Simulation summary

At the HSE06 level, ZrNiAuAl (P-6m2) shows a near-Fermi-level density of states (DOS, window half-width ≈ 0.2 eV) of 0.401 states/eV per atom.

At the WC level, NbW (Fd-3m) shows a near-Fermi-level density of states (DOS, window half-width ≈ 0.2 eV) of 0.642 states/eV per atom and a mean Fermi velocity ⟨v$_{F}$⟩ of 7.436 10⁵ m/s.

At the r²SCAN level, LaGa$_{6}$Al (P4/mmm) (remark: doubtful: the k-mesh, or the interpolation on it, may be too coarse) shows a near-Fermi-level density of states (DOS, window half-width ≈ 0.2 eV) of 0.358 states/eV per atom.

According to N12, RuMnTe$_{4}$ (P2/m) has a near-Fermi-level density of states (DOS, window half-width ≈ 0.2 eV) of 0.672 states/eV per atom, a spin polarisation near the Fermi level of -11.81 % and a largest atomic spin magnetic moment of 2.924 Bohr magnetons.

According to HSE06, LaYSeS (R3m) has a near-Fermi-level density of states (DOS, window half-width ≈ 0.2 eV) of 0.321 states/eV per atom and a mean Fermi velocity ⟨v$_{F}$⟩ of 5.560 10⁵ m/s.

According to r²SCAN, L12 MnPt$_{3}$ (Pm-3m) ((111) plane strained biaxially by +1%) has a near-Fermi-level density of states (DOS, window half-width ≈ 0.2 eV) of 0.718 states/eV per atom, a mean Fermi velocity ⟨v$_{F}$⟩ of 4.700 10⁵ m/s, a spin polarisation near the Fermi level of 19.73 %, a largest atomic spin magnetic moment of 4.149 Bohr magnetons, an energy difference ΔE with respect to the unstrained lattice of 3.808 meV per atom and a mean in-plane stress (negative in compression) of 3.915 GPa. In experiments on unstrained MnPt3 (Pm-3m), the ordered moment is 3.72 μB (for Mn, Mn site, incompletely ordered alloy, polarized neutron diffraction).

At the PBEsol level, LuPd$_{2}$Ga$_{2}$ (I4/mmm) shows a near-Fermi-level density of states (DOS, window half-width ≈ 0.2 eV) of 0.572 states/eV per atom, a ħω_p (directional average) of 4.739 eV, a Drude plasma frequency for light polarized in the basal plane of 4.328 eV, a c-axis Drude plasma frequency of 5.468 eV, a ρ$_{0λ}$ averaged over transport directions of 12.87 10⁻¹⁶ Ω m² and a basal-plane ρλ of 13.27 10⁻¹⁶ Ω m².

At the TM level, SrMg (Pm-3m) shows a near-Fermi-level density of states (DOS, window half-width ≈ 0.2 eV) of 0.918 states/eV per atom and a mean Fermi velocity ⟨v$_{F}$⟩ of 4.772 10⁵ m/s.

According to LDA, TiS (P63/mmc) (-3.6% uniaxial strain along [1-100]) has a near-Fermi-level density of states (DOS, window half-width ≈ 0.2 eV) of 0.449 states/eV per atom, a mean Fermi velocity ⟨v$_{F}$⟩ of 2.908 10⁵ m/s, an energy difference ΔE with respect to the unstrained lattice of 10.90 meV per atom and an applied uniaxial stress (σ > 0 for tension) of -7.327 GPa.

According to LDA, Zn$_{3}$Ag (Cmmm) has a near-Fermi-level density of states (DOS, window half-width ≈ 0.2 eV) of 0.240 states/eV per atom and a mean Fermi velocity ⟨v$_{F}$⟩ of 10.97 10⁵ m/s.

At the r²SCAN+SOC level, TiNbGaAl (Pmmm) shows a near-Fermi-level density of states (DOS, window half-width ≈ 0.2 eV) of 0.520 states/eV per atom and a mean Fermi velocity ⟨v$_{F}$⟩ of 5.097 10⁵ m/s.

At the r²SCAN-L level, HgSbP (Cm) shows a near-Fermi-level density of states (DOS, window half-width ≈ 0.2 eV) of 0.071 states/eV per atom.